## monoclinic hafnium dioxide [P2<sub>1</sub>/c], F–Al defect pair (F<sub>i</sub>–Al<sub>Hf</sub>), charge -1, spin 1/2, about C1 symmetry, nucleus: Hf with 7 O at 2.06 to 2.36 Å and 1 F at 2.20 Å, 2.24 Å from the atom with the most spin
hybrid DFT (HSE06) results
remark: this charge is never the stable one; the isotropic part lacks core polarization
¹⁷⁷Hf Fermi contact hyperfine interaction: -11.3 MHz
¹⁷⁷Hf anisotropic hyperfine parameter b (A∥ = a + 2b): 0.56 MHz